Computed values

We ran MS1 on AgPt₃Au₄Al₈ (space group P1) and found that its N(E) within ~0.4 eV of EF is 0.199 states/eV per atom.
When a neutral Si-on-Hf antisite in HfCoSi (space group Pnma) (24-atom cell) is calculated with r²SCAN-L, the N(E) within ~0.4 eV of EF is 0.667 states/eV per atom.